Simulation summary

Task: estimate the SevenNet-0 (machine-learned potential) result for rhombohedral BiSb3Sn4O14 [R-3m] (remark: doubtful: the cell and its end members may not have kept one structure).
Answer: alloy formation enthalpy from the Fd-3m parent compounds Bi2Sn2O7 and Sb2Sn2O7 -3.387 meV per atom